amorphous HfO₂ with 6.7×10¹⁴ OH/cm², reaction Hf(NEtMe)4 → HfC12H32N4(H)* (in which the surface's O-H bond parts, with what it took from the surface in brackets; Hf(NEtMe)4 = tetrakis(ethylmethylamido)hafnium) at a full inhibitor layer of butylphosphonic acid (bound by BuPO3H2 + OH* → PC4H10O3* + H2O; 3.3 per nm²), surface cell area 1.19 nm² by r2SCAN+rVV10 (remark: an unconfirmed saddle; one patch of a glass that a learned potential made) → reacting N-H distance at the transition state 1.33 Å, reacting O-H distance at the transition state 1.28 Å, reacting Hf-O distance at the transition state 4.62 Å